First-principles data

Calculations on Ir$_6$YLuB$_2$C$_2$ (P$\bar{6}$m2) with SevenNet-l3i5 (machine-learned potential) yield an atomic volume of 13.3 A^3/atom.